First-principles data

GW (G0W0@PBE) run on wurtzite ZnS in P63mc, no. 186 finished: theoretical band gap = 3.22 eV; vs experimental value: band gap 3.91 eV (2H, 2 K, gap at Gamma)
DFT (PBE) run on GaAl2N2As in Imm2 finished: density of states within about 0.2 eV of the Fermi level = 0.142 states/eV per atom, shear modulus (Hill average) = 65.64 GPa, Young's modulus (Hill average) = 167.5 GPa, Poisson's ratio (Hill average) = 0.276, Vickers hardness (empirical estimate) = 9.912 GPa, longitudinal speed of sound in a polycrystal = 6.900 km/s
PBE+D3(BJ) run on β-PbO, shear strain of +4.5% between the [001] and [100] directions finished: theoretical band gap = 1.97 eV; vs experimental value: unstrained PbO (massicot, Pbcm): band gap 2.8 eV
PET-MAD-S 1.6 (machine-learned potential) run on tetragonal SnSi2 in I-4m2, no. 119, (110) in-plane biaxial strain of -0.8% finished: lowest optical phonon at the zone centre (negative if imaginary) = 71.11 cm⁻¹
PBE+U run on rhombohedral Cs4Mn3NiF12 in R-3m, no. 166 finished: volume = 17.9 Å³ per atom
DFT (PBE) run on monoclinic Ga3AlO6 in Cm, no. 8, shear strain of +4.5% between the [100] and [010] directions finished: mean distance to the nearest neighbour = 1.877 Å, shortest distance from Al to its first shell of neighbours = 1.888 Å, longest distance from Al to its first shell of neighbours = 2.063 Å
DFT (PBEsol) run on tetragonal Zn2SeS in P-4m2, no. 115 finished: lattice constant a = 3.888 Å, lattice constant c = 5.497 Å, density = 4.831 g/cm³, mean distance to the nearest neighbour = 2.360 Å, shortest distance from Se to its first shell of neighbours = 2.425 Å, longest distance from Se to its first shell of neighbours = 2.425 Å
DFT (PBEsol) run on cubic CsCaBr3 finished: lowest optical phonon at the zone centre (negative if imaginary) = 29.25 cm⁻¹, mean electronic relative permittivity = 3.144, long-wavelength refractive index (mean over directions) = 1.773, birefringence (extraordinary less ordinary index) = 0.000